Simulation summary

| compound | symmetry | system | method | computed band gap [eV] |
|---|---|---|---|---|
| HfSnS4 | - | atomically thin sheet, constrained to the TiSnS4 lattice | HSEsol | 0.75 |
| SnPtTe4 | P2/m | +2.4% uniaxial strain along [010] | LAK | 0.00 |
| Mo2Te3S | - | sheet | HSE06@PBE | 1.63 |
| AlAg | P4/mmm | - | DFT-PBE | 0.00 |